DFT results

At the rev-vdW-DF2//r2SCAN+rVV10 level, tetrakis(dimethylamido)hafnium adsorbed on a full inhibitor layer of pivalic acid (bound by tBuCOOH + OH* → C5H9O2* + H2O; 2.8 per nm²) on amorphous SiO2 surface bearing 4.1 OH groups per nm² (1.45 nm² of surface per supercell) (remark: not checked against measurements; one patch of a glass that a learned potential made; the slab has a lower form) shows a non-dissociative adsorption energy (negative if bound) of -0.71 eV.